Computed values

compound & symmetry & system & method & result & experimental value \\
\hline
Hg3 Mg1 Sr2 & Cm & - & DFT (r2SCAN) & density 7.762 g/cm³; mean distance to the nearest neighbour 3.058 Å; lattice constant a 11.63 Å; lattice constant b 5.032 Å; lattice constant c 7.967 Å; β of the conventional cell 132.7 ° & - \\
Lu1 O4 Sb1 & P2$_{1}$/c & - & hybrid DFT (HSE06) & density 8.201 g/cm³; mean distance to the nearest neighbour 1.996 Å; lattice constant a 7.553 Å; lattice constant b 5.274 Å; lattice constant c 7.421 Å; β of the conventional cell 98.83 ° & - \\
N9 P1 & R$\bar{3}$ & - & HSE06+D3 & density 1.623 g/cm³; mean distance to the nearest neighbour 1.218 Å; lattice constant a 7.582 Å; lattice constant c 19.36 Å; mean distance from the P site to its 3 nearest neighbours 1.735 Å & - \\
rock-salt TlCl & Fm$\bar{3}$m & biaxially strained by -2% in the (110) plane & DFT (PBEsol) & density 6.398 g/cm³; mean distance to the nearest neighbour 3.102 Å; shortest distance from Tl to its first shell of neighbours 3.102 Å; longest distance from Tl to its first shell of neighbours 3.169 Å; strain normal to the (110) plane 2.215 % & unstrained TlCl (NaCl structure, Fm-3m): density 6.37 g/cm³ \\